Compound	Symmetry	Functional	Electron count per formula unit in the interstitial region
Mg$_{14}$TiCu	Amm2	r²SCAN	1.28
Ba12Ag6In	Im-3	r²SCAN	0.83
ZrV	P4/nmm	r²SCAN	0.04
Y$_5$Pd$_2$In	I4/mcm	r²SCAN	0.10